DFT results

Ge2S3Te, sheet, in-plane strain: +0.8%, biaxial by DFT-PBEsol (remark: doubtful) -> strain energy Es 1.186 meV/atom
GaIn3N2Sb2 (space group Pm), uniaxial [001] strain of +2.4%, laterally clamped by DFT-PBEsol (remark: doubtful) -> strain energy Es 3.392 meV/atom
GaSb (gallium antimonide), (001) plane strained biaxially by -2.4% by optB88-vdW -> strain energy Es 8.685 meV/atom, average in-plane normal stress (+ tensile, − compressive) -2.010 GPa
Al5PAs4 (space group R-3m), uniaxial [0001] strain of +3.6%, laterally clamped by GFN1-xTB (tight binding) -> strain energy Es 7.739 meV/atom, longitudinal stress in uniaxial tension (+) or compression (−) 3.831 GPa